Calculated properties

adsorbate-free β-Si₃N₄(0001), C atom (in C8H12Pt; bonded to H and 2 C, and to N of the surface) of reacted Pt(MeCp)Me3 (split into C9H15Pt (on N and Si) and H (on N)), adsorbate coverage of 0.67 per nm²
functional: PBEsol ΔSCF on r²SCAN+rVV10 geometries
remark: not checked against measurements; the surface is metastable, as it has a lower form; other products may be lower
core-level C 1s binding-energy shift (relative to C bonded to H, 2 C and Pt in gaseous Pt(MeCp)Me3, C-C 1.43 Å, C-Pt 2.33 Å): 1.54 eV

zinc-blende InP (space group F-43m), Mg on In's site next to a vacancy of P, in its lowest form at each charge
functional: DD-r²SCAN
V_rel (q = +2, EF = VBM): 21.5 Å3
ΔV_rel (q = +2, EF = EC): 49.5 Å3
∂E^f/∂ε_biax, (001) plane, tensile ε > 0, q = +2, EF = VBM: -87 meV/%
lowest slope of formation energy vs. tensile strain among defect orientations, uniaxial stress along [110], charge +2, Fermi level at the valence band maximum: -51 meV/%
strain coefficient of the formation energy (tension positive) for uniaxial loading along [110] with free lateral relaxation, most positive over orientations, charge +2, Fermi level at EV: -35 meV/%

AlGaSb₂ (space group P4̄m2), As replacing Al (As_Al), alloy with ordered site occupancies
functional: r²SCAN+rVV10 with HSE06 band edges
E_ZPL (hole capture, initial charge 0): 0.62 eV
structural relaxation energy after a defect of charge 0 captures a hole: 0.08 eV
emission linewidth at 300 K for hole capture by the 0 charge state: 0.15 eV

a-W₄₅Si₃₀N₂₅, structure obtained by quenching the liquid
functional: PBEsol
remark: its elements have begun to separate, so it may depend on the cell's size; a learned potential made the glass
shortest d(N–N): 2.35 Å
minimum N–Si interatomic distance: 1.68 Å
minimum N–W interatomic distance: 1.84 Å
shortest d(Si–Si): 2.28 Å
minimum Si–W interatomic distance: 2.35 Å
shortest d(W–W): 2.50 Å

a-Ga-Zn-O (cation ratio Ga:Zn = 1:1), Zn atom (bonded to 4 O at 1.90 to 2.04 Å), pristine, quenched model 4
functional: r²SCAN with semicore states
remark: such values missed their lab check; a learned potential made the glass
C_Q(⁶⁷Zn): 23.5 MHz

rutile TiO₂ with 3 Ti replaced by Ta and 1 by Li in a supercell of 16 formula units, lowest-energy config. found, stress = 0, SG Cm
functional: r²SCAN+rVV10
remark: not checked against measurements; the rutile cell can't hold a distortion that may lower it
O contribution to the valence band maximum: 0.97
proportion of the conduction band edge derived from titanium states: 0.89
proportion of the conduction band edge derived from oxygen states: 0.06
proportion of the conduction band edge derived from tantalum states: 0.06

SiO₂(101)-supported Ta_2 (α-cristobalite phase, 2.4 –OSiMe3 and 2.4 –OH per nm² of surface)
functional: r²SCAN+rVV10
remark: this method missed its lab check; reactions weren't searched for, so a lower one may exist
ΔE (surface-bond-breaking vs lowest-energy intact configuration): -3.61 eV

an O dangling bond (backed by one Si) with added F near the interface of SiO2 on Si(001) (model 3), 5.4 Å into the amorphous SiO2 from interface 1
functional: HSE06
remark: one site in one model; the site was built around H, so may be tight; a lower structure may be missing; not checked against measurements
Eb(F) at constant q = 0 (vs. free F atom, Eb > 0 means bound): 1.94 eV

zinc-blende CdTe, Mo replacing Cd (Mo_Cd), total magnetization (μB): 3 for q = +1, 4 for q = 0
functional: DD-r²SCAN
remark: such values missed their lab check
E_rel (q = +1, from the q = 0 geometry): 0.32 eV
S (q = +1, from the q = 0 geometry): 37
effective phonon frequency ħΩ for charge state +1 in the +1/0 configuration coordinate diagram: 8 meV
E_rel (q = 0, from the q = +1 geometry): 0.30 eV
S (q = 0, from the q = +1 geometry): 35
effective phonon frequency ħΩ for charge state 0 in the +1/0 configuration coordinate diagram: 8 meV

Al(C₂H₅)₃* → Al(C₂H₅)₂* + C₂H₅* on the (111) face of Al₃Sc, Al/Sc-terminated, with 3.4 N(CH₃)₂ nm⁻² preadsorbed, 1.16 nm² of surface per periodic cell
functional: optB88-vdW//rev-vdW-DF2
remark: the same calculation in rev-vdW-DF2 missed its lab check on clean surfaces' barriers; the layer rearranges into a higher form than its reference, and a lower one may exist
activation barrier relative to the adsorbed reactant: 0.87 eV

V_O + N near the interface of a-HfO₂ on a-InGa₃Zn₂O₈, distance from interface 1 into the amorphous HfO₂: 1.0 Å
functional: HSE06
remark: one site in one model; the defect moves or rebonds away from this site; this method missed its lab check
isotropic part of the 14N hyperfine tensor at the atom with the largest spin, charge state +4: 33.8 MHz

N replacing O near the interface of an amorphous Al₂O₃ layer on amorphous InGaZnO₄, 2.7 Å from interface 2 in a-InGaZnO₄, coordinated by 1 Ga, 2 In and 1 Zn
functional: HSE06
remark: one site in one model; the defect moves or rebonds away from this site; this method missed its lab check
isotropic part of the 14N hyperfine tensor at the atom with the largest spin, charge state +4: 43.9 MHz